compound; space group; case; functional; result
HgZnSeTe; P1; neutral selenium vacancy (V_Se) (next to 2 Hg and 2 Zn), 32-atom supercell; r²SCAN; "average outward movement of the atoms coordinating the defect site -0.110 angstrom; maximum displacement of a host atom from its unrelaxed position 0.930 angstrom"
Nb4InGaB2; P-6m2; Pb substituting for In, 1 in 4; PET-OMat-S (machine-learned potential); energy of substitution 0.26 eV